{"compound": "UCdO4", "space_group": "#65", "system": "+1.6% strain applied along the [001] axis", "method": "PBEsol", "lowest optical phonon at the zone centre (negative if imaginary) [cm⁻¹]": 86.30, "mean electronic relative permittivity": 5.462, "long-wavelength refractive index (mean over directions)": 2.337}
{"compound": "GaBN2", "space_group": "#156", "method": "PET-MAD-S 1.6 (machine-learned potential)", "remark": "without LO-TO splitting", "highest zone-center phonon frequency [cm-1]": 1070}